Computed values

Q: What does RPBE give for diffusion of interstitial He in copper (path: the lowest for long-range travel)?
A: The migration barrier is 0.06 eV.

Q: What does PBEsol give for a Si vacancy defect (Vac_Si) in orthorhombic iridium monosilicide (Pnma) (remark: the same calculation in r2SCAN missed its lab check on diffusion in compounds; the perfect crystal would probably distort at 0 K; the crystal distorts easily, so it may depend on the cell)?
A: The Em along b is 1.15 eV.

Q: What does LAK on r2SCAN geometries give for Ge:In (Fd-3m, [In] = 2.0×10²⁰ cm⁻³, 0.463% of Ge sites) (neutral dopants on a regular lattice, r2SCAN cell of the dopant-free crystal, SOC off, L valley used for the CBM) (remark: not checked against measurements)?
A: The number of free holes per dopant atom is 1.

Task: estimate the PBEsol on HSE06 geometries result for Zr at an interstitial site (Zrᵢ) in elemental silicon (charge +1, spin 3/2, about Td symmetry, nucleus: Si with 4 Si at 2.34 to 2.47 Å and 1 Zr at 2.81 Å, 2.81 Å from the atom with the most spin, mean of 6 alike) (remark: the isotropic part lacks core polarization).
Answer: isotropic ²⁹Si hyperfine parameter A_iso -0.63 MHz and ²⁹Si anisotropic HFCC A_aniso (A∥ = A_iso + 2A_aniso) -3.30 MHz

Q: What does rev-vdW-DF2//r2SCAN+rVV10 give for the reaction [C2H5O]* + MoOCl4 → Cl* + [C2H5O]MoOCl3 at a full inhibitor layer of ethanol (bound by EtOH + OH* → C2H5O* + H2O; 5.4 per nm²) on amorphous Al2O3 with 7.2 OH per nm² (1.11 nm² cell) (remark: not checked against measurements; one patch of a glass that a learned potential made; the slab has a lower form)?
A: The energy of the adsorbed products relative to the separated reactants is -0.61 eV and the reaction energy between isolated reactants and isolated products is -0.56 eV.

Q: What does B3LYP-D4/C-PCM give for the transition state in the aqueous cleavage of the Si-C bond of Si(CH3)3-CH3 (a cluster model of a low-k organosilicate) by OH⁻ (3 further explicit waters, etchant at 1 mol/L, direct path with no adduct; at this point: Si-O forms, Si-C breaks and 2 H transfers)?
A: The Si–C distance to the leaving group is 2.666 Å, the magnitude of the imaginary vibrational frequency is 279 1/cm, the forming Si–O bond distance is 1.795 Å and the forming bond–leaving group bond angle is 176 °.

Task: estimate the optB88-vdW//rev-vdW-DF2 result for the SiH₂OC(CH₃)(CHC(CH₃)(O)) surface species on (011)-oriented, Si-terminated PtSi (axes chosen so that b < a < c) (remark: the same calculation in rev-vdW-DF2 missed its lab check; some starts fell apart, so it may be short-lived).
Answer: ΔE_form (ref. CH₄(g), H₂O(g), SiH₄(g), H₂(g)) 2.19 eV

Task: estimate the LC-ωPBE-D3(BJ)/SMD//B3LYP-D4 with no outer waters result for the aqueous equilibrium [PbF3]⁻ + F⁻ ⇌ [PbF4]²⁻ (remark: the same calculation in ωB97M-V/SMD missed its lab check; the method's mean absolute error on like measurements is 8.8 log units).
Answer: binding constant expressed as log10 K at 25 °C -0.1

Task: estimate the HSE06 result for Gd-doped wurtzite Al₀.₆₇Sc₀.₃₃N with Gd on 8.33% of cation sites (cell and ions relaxed to zero stress, single Al₂₈Sc₁₆Gd₄N₄₈ SQS cell) (remark: the same calculation in r2SCAN+rVV10 missed its lab check).
Answer: electronic dielectric constant in the basal plane 4.99 and high-frequency relative permittivity ε∞ along c 5.16

Q: What does r2SCAN+rVV10 give for an isolated Cu adatom on 2 ML of pseudomorphic Pd on Ru(0001) (remark: this method missed its lab check on metal adatoms; the added element's arrangement is assumed)?
A: The adsorption energy relative to the free atom (negative = bound) is -3.261 eV.

Q: What does PBE0-D3(BJ) on r2SCAN+rVV10 geometries give for one CH4 molecule in organosilicate glass (SiCOH) with CH3/Si = 1/3 (Si₃₀C₁₀O₅₅H₃₀ model) (at the bottleneck in one periodic cell, closest contact 2.15 Å between H of the gas and H of the glass, opening centred 1.16 Å from the nearest atom of the undisturbed structure) (remark: not checked against measurements; the glass is a bond-switching model)?
A: The percolation barrier for permeation through the glass, measured from the free gas is 0.67 eV and the diffusion barrier (highest point on the lowest-barrier path through the glass, relative to the lowest-energy site) is 0.99 eV.

Task: estimate the transition-state theory on rev-vdW-DF2//r2SCAN+rVV10 (no better than guessing on published processes) result for the initial uptake of tricarbonyl(trimethylenemethane)ruthenium after the inhibitor aniline (100 Pa; a full layer wherever it stays) on bare Ru(0001) versus α-cristobalite SiO2(101) with 4.9 Si-H per nm² (precursor partial pressure 10 Pa) (remark: this method missed its lab check on sticking probabilities; first steps on ideal surfaces, not a film's selectivity; this approach missed its lab check on selectivity; uptake on H-terminated cristobalite may be too high; uptake on Ru(0001) may be too high).
Answer: log10 of the uptake rate on Ru(0001) over that on H-terminated cristobalite (150 °C) 22.6, log10 of the uptake rate on Ru(0001) over that on H-terminated cristobalite (250 °C) 18.9 and log10 of the uptake rate on Ru(0001) over that on H-terminated cristobalite (350 °C) 16.3

Q: What does HSE06 (relaxed in HSE06) give for N_O in amorphous In-Ga-Zn-O (In:Ga:Zn = 2:2:1) (at an O site with original bond lengths of 1.86 and 1.92 Å (Ga–O) and 2.17 Å (In–O), EF at the CBM, relative to ½N₂ and ½O₂) (remark: a learned potential made the glass; not checked against measurements, and a related check on crystals missed; one site in one model)?
A: The ΔEf (charge +1) is 5.81 eV, the ΔEf (charge 0) is 4.60 eV and the ΔEf (charge -1) is 3.55 eV.

Q: What does PBE0-D3(BJ) give for the gas-phase reaction CH3N(CH3)CH2CHCH2 → N(CH3)2 + CH2CHCH2 (remark: not checked against measurements)?
A: The ΔH_rxn at 298 K is 250.0 kJ/mol and the reaction entropy at 298 K and 1 bar is 185 J/(mol K).

Task: estimate the r2SCAN+rVV10 result for an O vacancy with added F near the interface of amorphous HfO2 on monolayer WSe2 (2.0 angstroms inside the HfO₂ (amorphous) from interface 1) (remark: one site in one model; the defect moves or rebonds away from this site; includes a wider rearrangement of the stack; a lower structure may be missing; not checked against measurements).
Answer: binding energy (positive if bound) relative to interstitial F 5.5 Å into the amorphous HfO2 (Fermi level at the VBM of monolayer WSe2) 2.45 eV, binding energy (positive if bound) relative to interstitial F 5.5 Å into the amorphous HfO2 (Fermi level at mid-gap of monolayer WSe2) 2.45 eV and binding energy (positive if bound) relative to interstitial F 5.5 Å into the amorphous HfO2 (Fermi level at the CBM of monolayer WSe2) 2.45 eV

Task: estimate the r2SCAN+rVV10 result for the reaction RuO4 → RuO3* + O* (dissociative adsorption) on adsorbate-free Pt(111) (in-plane supercell area 1.07 nm²) (remark: a structure isn't fully relaxed).
Answer: zero-point vibrational energy (ZPVE) correction to the barrier height, measured from the adsorbed state -0.02 eV